Computed values

| formula | space group | system | theory | result |
|---|---|---|---|---|
| Mo3C2 | P63/mmc | - | GGA-PBEsol | density of states N(E) averaged over approximately E_F ± 0.2 eV 0.582 states/eV per atom |
| TaN | P63/mmc | fixed MoN cell | LDA | density of states N(E) averaged over approximately E_F ± 0.2 eV 0.272 states/eV per atom |
| PtIrSi2 | P21/m | - | LDA | density of states N(E) averaged over approximately E_F ± 0.2 eV 0.139 states/eV per atom |
| BaPd2Bi2 | P4/mmm | - | MS2 | density of states N(E) averaged over approximately E_F ± 0.2 eV 0.454 states/eV per atom |
| PtAu | R-3m | (0001) biaxial strain, ε = -0.8% | GGA-PBEsol | density of states N(E) averaged over approximately E_F ± 0.2 eV 0.556 states/eV per atom; average v_F 6.590 10⁵ m/s; elastic strain energy 2.043 meV/atom; mean in-plane stress σ_∥ (positive = tensile) -2.517 GPa |
| SnGeSi | P3m1 | uniaxial strain ε = -2% along [11-20] | r²SCAN | density of states N(E) averaged over approximately E_F ± 0.2 eV 0.021 states/eV per atom; elastic strain energy 3.599 meV/atom; uniaxial stress (+ tensile, − compressive) -2.276 GPa |
| Mn2FeNi3 | Pmmm | -3% strain along [100], no Poisson relaxation | GGA-PBEsol | density of states N(E) averaged over approximately E_F ± 0.2 eV 1.241 states/eV per atom; spin polarization ratio near the Fermi energy 24.43 %; largest local spin magnetic moment μ_spin 2.258 Bohr magnetons |
| Ge2VSbTe5 | P3m1 | uniaxial strain ε = +1% along [11-20] | LDA | density of states N(E) averaged over approximately E_F ± 0.2 eV 0.448 states/eV per atom; spin polarization ratio near the Fermi energy 90.98 %; largest local spin magnetic moment μ_spin 2.615 Bohr magnetons |